Calculated properties

With DFT-PBEsol, we obtain for ZrO2 (Pca2₁) doped with Ti at 12.5% of the cation sublattice ((111) thin film, in-plane biaxial strain 0%, one Zr28Ti4O64 quasirandom supercell, homogeneous ferroelectric switching along the Pbcm path in which O²⁻ penetrates the cation planes) (remark: the same calculation in r2SCAN+rVV10 missed its lab check; real films switch at far lower fields) a forward-switching intrinsic E_c, from the steepest gradient of the energy–polarization path of 12.3 MV/cm and an E_c,int from the path's maximum slope, backward direction of 12.7 MV/cm.
With DFT-PBEsol, we obtain for polar orthorhombic (Pca21) ZrO2 with Tm on 6.25% of the cation sites and compensating vacancies on 1.56% of the O sites (stress-free, one quasi-random Zr30Tm2O63 cell, uniform polarization reversal with the polar and spacer layers swapping roles) (remark: the same calculation in r2SCAN+rVV10 missed its lab check; real films switch at far lower fields) a forward-switching intrinsic E_c, from the steepest gradient of the energy–polarization path of 7.3 MV/cm and an E_c,int from the path's maximum slope, backward direction of 6.1 MV/cm.